HSE06 gives a neutral N self-interstitial (N_{i}) in hafnium zirconium nitride Hf5ZrN6 [R32] (supercell of 48 atoms) a density of states within about 0.4 eV of the Fermi energy of 0.189 states/eV per atom. r2SCAN predicts that the Ti-Cu-Ni-Pt compound Ti8CuNi2Pt [I4/mmm] has a density of states within about 0.4 eV of the Fermi energy of 0.769 states/eV per atom, a modulus of rigidity (Hill average) of 60.61 GPa, a Young's modulus (Voigt–Reuss–Hill average) of 160.5 GPa, a formation energy referenced to the P4/mmm phases of Ti4NiPt and Ti4CuNi of -7.668 meV per atom, a νH of 0.324 and a longitudinal sound velocity vl (polycrystalline) of 5.773 km/s. HSE06 gives ordered CaMg1.5Zn0.5 [R-3m] a density of states within about 0.4 eV of the Fermi energy of 0.536 states/eV per atom. PBEsol gives a neutral Si vacancy (V_{Si}) in magnesium scandium gold silicide MgScAu2Si2 [P-6m2] (supercell of 24 atoms) a density of states within about 0.4 eV of the Fermi energy of 0.369 states/eV per atom. PBEsol gives a neutral Si self-interstitial (Si_{i}) in ordered Sn0.25Si0.75 [P3m1] (supercell of 48 atoms) a density of states within about 0.4 eV of the Fermi energy of 0.136 states/eV per atom. HSE06 gives a neutral Al-on-Zn antisite (next to 2 Al and 10 Zn) in Zn7Al [Fm-3m] (32-atom cell) a density of states within about 0.4 eV of the Fermi energy of 0.278 states/eV per atom. r2SCAN predicts that a Ta substitutional on vanadium (Ta_{V}) in V-W-Sn compound VWSn [I4/mmm] (1 out of 10) has a density of states within about 0.4 eV of the Fermi energy of 0.756 states/eV per atom. r2SCAN+SOC gives a neutral vanadium self-interstitial in vanadium ruthenium cobalt silicide VRuCoSi3 [R3m] (supercell of 24 atoms) a density of states within about 0.4 eV of the Fermi energy of 0.451 states/eV per atom.